DFT results

NiPtSi4 [R-3m] by MS2 (remark: doubtful: it includes the strain energy of another functional's geometry) => formation energy -0.20 eV/atom
Cr3N8Nb2Ti3 [Pm] by SevenNet-0 (machine-learned potential) => volume 9.8 Å³/atom
4H-Ge, +2.4% biaxial strain in the (0001) plane, other dimensions held by GGA-PBEsol => calculated band gap 0.00 eV
TiGeN2O [Cc], +1.5% shear strain between [001] and [100] by r²SCAN => electron effective mass 2.13 m_e